Calculated properties

At the r2SCAN+rVV10 on rescaled r2SCAN geometries level, O bound to the N vacancy in ZrN [Fm-3m] (remark: not checked against measurements) shows a log10 of the vacancy-to-host-atom ratio at which half of the oxygen is trapped at 100 °C of -56.3, a log10 of the vacancy-to-host-atom ratio at which half of the oxygen is trapped at 400 °C of -31.5 and a log10 of the vacancy-to-host-atom ratio at which half of the oxygen is trapped at 800 °C of -20.0.
According to r2SCAN+rVV10, polar orthorhombic (Pca21) ZrO2 with Sr on 6.25% of the cation sites and compensating vacancies on 3.12% of the O sites (clamped to the polar phase's (001) plane at +2% biaxial strain, in its own lowest orientation, one quasi-random Zr30Sr2O62 cell) has an effective number of nearest neighbors of Sr of 6.2, a mean interatomic distance from Sr to its bonded neighbors of 2.467 Å, an effective number of nearest neighbors of Zr of 6.4, a mean interatomic distance from Zr to its bonded neighbors of 2.144 Å, an effective number of nearest neighbors of O of 3.2 and a mean interatomic distance from O to its bonded neighbors of 2.147 Å.
According to HISS, dangling bond on a silicon atom with two Si and one O nearest neighbors, in the vicinity of the Al2O3/Si(001) interface (0.6 Å into the Si from interface 1, the upper (001) face of Si against Al2O3, total charge 0, reaction: among the atoms of Si-H + HCl, a step that breaks Si-H and O-H and forms Si-Cl, Al-O and H-H) (remark: one path at one site in one model; not checked against measurements) has an E_rel of the initial state (ref. charge-neutral passivated site alone and free HCl) of 0.06 eV.
According to r2SCAN molecular dynamics, the recoil ejection of F from the surface of initially bare Al(100), then modified (added F: 0.8 per nm²) (kick along the outward normal to the F atom, which has 2 F-Al bonds to the surface and is outermost, 1.27 nm² cell at 0 K) (remark: not checked against measurements; the fragment may still share charge with the slab where its flight was stopped) has a residual outward Ek of escaped F (est., E_recoil = 5.873 eV) of 0.12 eV.
At the PBEsol on r2SCAN geometries level, vacancy-mediated migration of Cu in PtAl2 [Fm-3m] (substitutional on the Al site, paired with V_Al) (remark: not checked against measurements; activation energies built on it missed their lab check) shows a 3D migration barrier of 0.87 eV and a peak energy of the highest impurity–vacancy exchange step, measured from the most strongly bound impurity–vacancy pair of 0.68 eV.
At the r2SCAN meta-GGA level, the F_O-Y_Ti associate in anatase TiO2 [I4_1/amd] (lowest formation energy configuration for each q) (remark: not checked against measurements) shows a relaxation volume ΔV_rel of the 0 charge state of 15.8 Å³, a slope of the defect formation energy versus biaxial strain in the (001) plane (tensile positive) for charge state 0 of -198 meV/%, a minimum ∂E_form/∂ε over orientations, uniaxial tension along [100] with lateral relaxation, charge state 0 of -119 meV/% and a strain sensitivity of the defect formation energy under [100] uniaxial tensile stress, signed maximum over orientations (q = 0) of -42 meV/%.
According to r2SCAN+rVV10 on r2SCAN geometries, one impact of a neutral 25 eV Ar atom on single-silanol α-cristobalite SiO2(101) (4.9 nm⁻²) dosed with 2.5 nm⁻² HF (perpendicular incidence, target point 0.1 Å from the highest Si, line 0.65 Å from F lying 0.4 Å above the top and 0.10 Å from Si lying 1.1 Å below the top, substrate at 0 K) (remark: not checked against measurements; a longer run might end differently; one trajectory, not a mean) has a net energy change of the relaxed slab plus any departed species at rest, relative to the pristine slab and the free projectile of 1.69 eV.
According to DFT-LDA, a bilayer of GaSe-type GaInSe2 (Se-Ga-In-Se from the bottom) on GaSe-type GaInSe2 (Se-In-Ga-Se from the bottom) sliding from AbbA BaaB to AbbA CbbC stacking (stacking sequence read from the bottom up, capital letters denote anions) (remark: not checked against measurements) has a lattice constant (fixed at the monolayer value) of 3.823 Å, an energy barrier for interlayer sliding away from AbbA CbbC stacking of 23.96 meV per unit cell, a sliding barrier per area (out of AbbA CbbC stacking) of 1.893 meV/Å², a ΔE_slide out of AbbA BaaB stacking of 14.98 meV per unit cell and a peak interlayer shear stress (out of AbbA CbbC stacking) of 451 MPa.
According to LAK on r2SCAN geometries, an O atom (bonded to 3 In and 1 Ga; 3.60 Å from the defect) at an O vacancy holding one H (charge +1; as H on metal; the missing O was bonded to 2 Ga and 1 Zn; nearest metals Ga at 1.8 Å, Zn at 1.9 Å, Ga at 2.8 Å, Ga at 3.2 Å and In at 3.5 Å) in amorphous phase of In-Ga-Zn-O with 10:1:1 cation stoichiometry (remark: such values missed their lab check; a learned potential made the glass) has a ¹⁷O QCC (C_Q) of -2.36 MHz.
According to r2SCAN with HSE06 band edges, Mo on Zn's site in zinc-blende ZnSe [F-43m] (remark: such peaks were too low in GaN) has a peak emission energy Eem for electron capture at charge +2 (if radiative) of 1.16 eV.
According to r2SCAN meta-GGA, an atom of titanium replacing aluminum at the coincidence interface joining the (110) face of NiAl to the (0001) face of ruthenium (on the Al site 3.1 Å from the interface, 1 solute atom per 0.93 nm², 8:15 surface cell match, 30° rotation, Ru strained by -0.2% and -2.2%) (remark: not checked against measurements; an idealized interface, with no sites tried inside the Ru) has an E_seg vs. substitutional solute in bulk NiAl (E_seg < 0: segregation favored) of -0.10 eV.
At the DD-r2SCAN level, S on Si's site next to Se on Si's site in diamond cubic Si [Fd-3m] (in its lowest form at each charge) shows a lowest eigenvalue of the elastic dipole tensor in charge state +2, with the Fermi level at the VBM (positive for lattice expansion) of -2.1 eV, an elastic dipole P_mid (intermediate eigenvalue, positive for outward expansion of the crystal), charge +2, EF = VBM of -2.1 eV and a largest principal elastic dipole component, q = +2, Fermi level referenced to and set at the VBM (positive sign for lattice dilation) of 15.9 eV.
According to binary-encounter-Bethe (BEB) theory on G0W0 levels//ωB97X-D3(BJ), gaseous Zn(SiMe3)2 (name: bis(trimethylsilyl)zinc) (remark: not checked against measurements) has an electron kinetic energy at the ionisation cross-section peak (E_peak) of 67 eV.
According to r2SCAN ΔSCF on r2SCAN+rVV10 geometries, an N atom (in C2H6N; bonded to 2 C, and to 2 Ti of the surface) of the adsorbed product of the step Hf(NMe2)3* → Hf(NMe2)2* + NMe2* (earlier: Hf(NMe2)4 dissociates at its bond to NMe2) on pristine TiN(100) (θ = 0.86 nm⁻²) (remark: not checked against measurements; the program warned about the relaxation's electronic state; the product may have lower forms) has a BE(N 1s) + Φ(adsorbate-free surface) − BE(N 1s, N bonded to 2 C and Hf in Hf(NMe2)4 gas) of -2.41 eV, an initial-state contribution to ΔEB(N 1s), referred to the vacuum level by adding the adsorbate-free slab's work function, relative to the N site with one Hf and 2 C neighbors in Hf[N(CH3)2]4(g) of -0.10 eV and a final-state (screening) part of the N 1s shift (relative to N bonded to 2 C and Hf in gaseous Hf(NMe2)4, after adding the adsorbate-free surface's work function) of -2.31 eV.
At the HSE06 ΔSCF on r2SCAN geometries level, an O atom (neighbours Zn at 1.98 Å (which has 4 O), Zn at 2.09 Å (4 O), In at 2.10 Å (4 O), Zn at 2.13 Å (3 O); 2.38 Å from the defect) at an O vacancy with one H 2.5 Å away (charge -1; as H on metal; the missing O was bonded to 1 In and 3 Zn; the metals nearest to the vacant site are In at 1.6 Å, Zn at 1.8 Å, Zn at 1.8 Å, Zn at 2.1 Å and In at 3.4 Å) in amorphous In-Zn oxide (In:Zn = 1:2) (remark: not checked against measurements; a learned potential made the glass; it may ionize in a larger cell; metals trap two of the electrons, and in HSE06 such forms are almost never as stable as charge +1; without the cell's charged background, about 0.2 eV higher per unit of positive charge) shows an O 1s XPS binding energy shift vs. the mean over O atoms in the defect-free film of 0.07 eV.
At the GGA-PBEsol level, Rh-doped Σ3 (112)[1-10] symmetric tilt grain boundary in bcc Mo (one impurity atom per 0.73 nm²) (remark: only its sign in r2SCAN was checked against measurements) shows a Rice-Wang strengthening energy per solute atom (positive = strengthening, negative = embrittling), solute in its most stable site on either fracture surface of -0.47 eV.
At the DD-r2SCAN level, the Si_B-Si_B associate in cubic BAs [F-43m] (lowest formation energy configuration for each q) (remark: not checked against measurements) shows a relaxation volume ΔV_rel of the 0 charge state of 25.9 Å³, a (dE_f/dε_∥)_min over orientations, (001) biaxial strain, tension positive, q = 0 of -401 meV/%, a maximum dE_f/dε over defect orientations for biaxial tensile strain in the (001) plane, charge state 0 of -281 meV/%, a minimum ∂E_form/∂ε over orientations, uniaxial tension along [110] with lateral relaxation, charge state 0 of -198 meV/% and a strain sensitivity of the defect formation energy under [110] uniaxial tensile stress, signed maximum over orientations (q = 0) of -78 meV/%.
At the r2SCAN ΔSCF level, an In atom (with a share of the trapped electrons; neighbours O at 2.10, 2.10 and 2.34 Å; H at 2.39 Å; nearest metal In at 2.78 Å; 1.41 Å from the defect) at an O vacancy holding one H (charge -1; as H on metal; the missing O was bonded to 2 In and 1 Zn; nearest metals In at 1.4 Å, In at 2.0 Å, Zn at 3.1 Å, Zn at 3.2 Å and In at 3.7 Å) in amorphous In-Zn oxide (In:Zn = 2:1) (remark: not checked against measurements; a learned potential made the glass; metals trap two of the electrons, and in HSE06 such forms are almost never as stable as charge +1; includes a lasting rearrangement of the glass; without the cell's charged background, about 0.2 eV higher per unit of positive charge) shows an In 3d XPS binding energy shift vs. the mean over In atoms in the defect-free film of 0.12 eV.
According to RPBE//r2SCAN+rVV10, the reaction 1/2 O2(g) → O(surface) on O-covered Ir(111) at a coverage of 1.3 O atoms/nm², starting from the clean surface (simulation cell with a 0.76 nm² cross-section parallel to the surface) (remark: r2SCAN+rVV10 missed its lab check) has a mean energy change of the reaction on going from zero to this coverage of -1.46 eV.
At the ωB97M-V/SMD//B3LYP-D4 level, cleavage of the W–O bond by the oxygen atom of NH2OH in a WO2(OH)-OWO2OH cluster representing WO3 in water (3 additional explicit waters, etchant concentration 1 mol/L, via initial coordination of the entering group to the metal) (remark: this method missed its lab check; the metal has fewer neighbors than in many solids, so may react far more easily than its film; the metal may hold too few waters; ωB97M-V's barriers on metals are below measured ones; forms with a further bridge, which can be much lower, were left out) shows a continuum solvation contribution to ΔG‡ at 25 °C of 29.0 kJ/mol, a ZPE contribution to ΔG‡ at 25 °C of -4.3 kJ/mol, a ΔH‡_thermal (25 °C, excl. ZPE) of -2.0 kJ/mol and an entropy term (-TΔS) of the free energy barrier at 25 °C of 4.0 kJ/mol.
At the rev-vdW-DF2 level, O2 on Ru(0001) with 2.9 preadsorbed CH2CHCH2 per nm² (1.02 nm² of surface per periodic cell) (remark: an adsorbed state may be short-lived) shows a d_min(O–Ru), adsorbate O to surface Ru of 1.98 Å and a r(O–O) within the adsorbate of 1.45 Å.
According to r2SCAN+rVV10, a shorted capacitor of wurtzite ZnO (0001) between RhAl(110) electrodes (8 cation planes thick, CsCl-type RhAl strained to fit the film, abrupt single-domain model, at the interface that the polarization points toward) (remark: not checked against measurements; the electrode is strained by up to 6.0%) has an interlayer spacing between the last cation layer of the film and the first electrode layer of 2.43 Å, an electrode rumpling (first atomic layer) of 0.25 Å, a total Bader charge in the interface-side half of the electrode slab of -0.78 e/nm², an average Bader charge of the film's outermost O atoms of -1.25 e and a furthest extent of the film's oxygen beyond its last cation layer towards the electrode of -0.68 Å.
According to PBEsol on HSE06 geometries, In on Zr's site in monoclinic ZrO2 [P21/c] (charge 0, spin 1/2, about C1 symmetry, nucleus: O with 2 Zr at 2.02 to 2.15 Å and 1 In at 2.12 Å, 3.04 Å from the atom with the most spin) (remark: a lower, rearranged state exists) has an isotropic ¹⁷O hyperfine constant A_iso of -1.61 MHz, a ¹⁷O anisotropic HFCC A_aniso (A∥ = A_iso + 2A_aniso) of -4.75 MHz, a ¹⁷O quadrupolar coupling constant CQ of -2.50 MHz and a Voronoi atomic spin population ρ of 0.029 electrons.
At the r2SCAN with HSE06 band edges level, the point defect Mn_i in MgZn7Se8 [F-43m] (chemically ordered alloy, elemental reservoirs (Δμi = 0 for all species)) (remark: a lower state may be missing; not checked against measurements) shows a defect formation energy at mid-gap of 0.90 eV and a thermodynamically stable charge state at EF = E_VBM + Eg/2 of 2 e.